Computed values

r2SCAN+rVV10 predicts that a top Hf atom (originally bonded to 5 F and 1 O) carrying 4 C2H5 (the surface has 4 F fewer) on a-HfO2 with 6.7 F/nm² (1.19 nm² supercell) (remark: a state may be metastable; one patch of a glass that a learned potential made; the surface is metastable, as it has a lower form) has a Hf Bader charge of 2.43 e, an overall QTAIM (Bader) charge of the ligands of -2.27 e, a displacement of the Hf atom away from the surface of 0.12 Å, a length of the shortest bond between Hf and a surface atom of 1.99 Å and a residual coordination number of the Hf atom to the surface of 2.